DFT results

NiTi in Pnma, (100) face, slab thickness = 10.2 Å | HSEsol | calculated band gap: 0.0 eV; vs lab value: bulk NiTi (austenite, Pm-3m): band gap = 0 eV (metallic, no gap)
ScGeSe3 in Cmc21 | vdW-DF2 | calculated band gap: 0.0 eV
Sc2Co3Al, (10-10) film, about 9 Å thick (on the ordered crystal's own axes) | HSE | calculated band gap: 0.0 eV
MgW4Ir5 in P4/mmm, (110) face, slab thickness = 3.9 Å | HSE | calculated band gap: 0.0 eV
CuAuSn in I4/mmm, (100) face, slab thickness = 8.2 Å | HSE | calculated band gap: 0.0 eV
Ni3N in P6322 | HSE | calculated band gap: 0.0 eV
HfZr2NbN4 in R-3m, (11-20) face, slab thickness = 6.4 Å | HSE | calculated band gap: 0.0 eV
Sc5CoAg4 in P4/mmm, (110) face, slab thickness = 4.6 Å | r²SCAN | calculated band gap: 0.0 eV
BaPbCl4 in P4/mmm, (101) face, slab thickness = 4.1 Å | HSE | calculated band gap: 4.2 eV
Y2IrIn in P4/mmm, (110) face, slab thickness = 7.3 Å | HSE | calculated band gap: 0.0 eV
Zr6CO2, thin (10-10)-oriented layer, ca. 15 Å thick, in the ordered crystal's own setting, outermost O sites occupied by N | r²SCAN | calculated band gap: 0.0 eV
BaAg4As2 in P42/mnm, (001) face, slab thickness = 10.7 Å | r²SCAN | calculated band gap: 0.0 eV